Calculated properties

Crystal; Space group; System; Method; Remark; Result; expt.
CdO(1 0 0) slab; F-43m, No. 216; terminated by half a layer of Cd over O; r²SCAN; -; perpendicular relaxation of the outermost cadmium atoms away from the slab's central plane -0.73 Å; -
FeTiTaO6(1 0 0) slab; P4_2nm, No. 102; terminated by 3 O over FeTiTa; r2SCAN+U; -; μ_loc (topmost Fe atoms) 3.86 μB; -
tetradymite (Bi2Te2S); R-3m, No. 166; missing S atom; r2SCAN+rVV10 with HSE06 band edges; further charges may be stable; "number of unpaired electrons (q = +2) 0.00; number of unpaired electrons (q = +1) 1; number of unpaired electrons (q = 0) 0.00"; -
delafossite AgFeO2; R-3m; (11-20) surface, ending in AgFeO2 over AgFeO2, from the bulk band edges; r2SCAN+U; -; electron affinity 3.74 eV; -
monoclinic TiO(0 0 1) slab; -; terminated by half a layer of O over TiO; r²SCAN; -; E_vac − E_F 3.32 eV; TiO (phase not stated): work function = 4.7 eV (photoemission spectroscopy)
Y2CoIn8; P4/mmm, No. 123; neutral missing Co atom, μ_Co at the Co-rich limit; r²SCAN; -; defect formation enthalpy ΔH_f 0.26 eV; -
Ag2HgGeS4; Pc; Sb on Ge's site; r2SCAN with HSE06 band edges; further charges may be stable; "(-/+) defect level above the top of the valence band 1.18 eV; (-/+) defect level below the bottom of the conduction band 0.35 eV"; -
Zn3Mn3O8; C2/m, No. 12; -; r²SCAN; -; E_f -1.90 eV per atom; -
SiC; -; migration of the Bi_Si–v_Si pair, 4H, q=+1, unpaired electrons: 2; HSE; this method missed its lab check; ΔE_m for migration in the (0 0 1) plane 6.98 eV; -
PdP2; C2/c, No. 15; missing P atom, in the growth limit that most favours this defect; r2SCAN with HSE06 band edges; further charges may be stable; "defect formation energy ΔH_D,q (q = 0, E_F = E_V) 3.27 eV; defect formation energy ΔH_D,q (q = -1, E_F = E_V) 3.60 eV; defect formation energy ΔH_D,q (q = -2, E_F = E_V) 4.73 eV; defect formation energy ΔH_D,q (q = -3, E_F = E_V) 6.09 eV"; -
Ba2TaO4(0 0 1) slab; I4/mmm, No. 139; terminated by BaO over TaO2; r²SCAN; -; "perpendicular relaxation of the outermost barium atoms away from the slab's central plane 0.05 Å; perpendicular relaxation of the outermost oxygen atoms away from the slab's central plane -0.06 Å"; -
Sr2Bi2Ti2OF2(1 0 3) slab; I4/mmm, No. 139; terminated by Bi over F, Sr, Ti, Sr, F, Bi and TiO; r²SCAN; -; E_vac − E_F 3.52 eV; -
CaTiSiO5; C2/c, No. 15; N-for-O substitution, 8f site, fractional coordinates 0.1, 0.21, 0.62; HSE; further charges may be stable; "(2+/3+) defect level above the top of the valence band 1.17 eV; (2+/3+) defect level below the bottom of the conduction band 3.52 eV; (+/2+) defect level above the top of the valence band 2.11 eV; (+/2+) defect level below the bottom of the conduction band 2.57 eV; (-/+) defect level above the top of the valence band 2.17 eV; (-/+) defect level below the bottom of the conduction band 2.52 eV"; -
MAX-phase Cr2AlC; -; isolated Rh solute atom; r²SCAN; "it replaces Al; with a chemical potential of -0.51 eV for the replaced atom"; impurity solution energy relative to its pure element -0.20 eV; -
YScAu6(0 0 1) slab; Pmm2, No. 25; terminated by 2 Au over Au and, on the other side, terminated by 2 Au over YAu; r²SCAN; -; "mean E_surf 1.05 J/m2; mean direction-averaged surface stress (tensile positive) 1.9 N/m"; -
Si2N2O; -; B migration by the interstitial mechanism, orthorhombic, charge -1; CCSD(T) embedded in RPA+; this method missed its lab check; ΔE_m for migration in the (0 0 1) plane 3.34 eV; -